Compound	System	Functional	Remark	Result
bilayer van der Waals heterostructure of PtS₂ on H-MoTe₂ in the antiparallel AbA AcB configuration	anion positions in capital letters, lowest plane first, strained to remove the lattice mismatch	optB86b-vdW	not checked against measurements	electrostatic potential step Δφ across the slab (vacuum above minus below) -164.4 mV
surface dissociation step SiClF₃* + * → SiClF₂* + F* on Co/Si-terminated CoSi(100)	-	r2SCAN+rVV10//rev-vdW-DF2	the same calculation in rev-vdW-DF2 missed its lab check; only an estimate, as no saddle converged; the slab's lower magnetic state isn't used	activation barrier relative to the adsorbed reactant 0.73 eV; transition-state energy relative to the gas-phase reactant 0.20 eV